crystal & space group & system & theory & remark & formation enthalpy [eV per atom] & experiment \\
\hline
MgCd4O5 & R3m & - & rSCAN & doubtful: it includes the strain energy of another functional's geometry & -1.48 & - \\
FeSb & P6$_3$/mmc, hexagonal & spins ferromagnetic & DFT-PBE & - & 0.02 & FeSb (P63/mmc): formation enthalpy -10 kJ/mol \\
SnPtSe$_4$ & C2/m, monoclinic & - & DFT (LDA) & doubtful: it includes the strain energy of another functional's geometry & -0.38 & - \\
PbZnSSe & P3m1 & - & DFT (r2SCAN) & - & -0.60 & - \\